Calculated properties

Within r²SCAN on HSE06 geometries, a Co atom occupying a Zr lattice site (Co_Zr) in baddeleyite (zirconium oxide) (charge +2, spin 5/2, about C1 symmetry, nucleus: O with 1 Co at 1.92 Å and 3 Zr at 2.21 to 2.40 Å, 1.92 Å from the atom with the most spin) (remark: a lower, rearranged state exists; the ground state is unsure; in a test radical the isotropic part was over 25% off the all-electron value) is found to have an isotropic ¹⁷O hyperfine coupling a of -5.00 MHz and an axial ¹⁷O hyperfine coupling b (A∥ = a + 2b) of 1.51 MHz.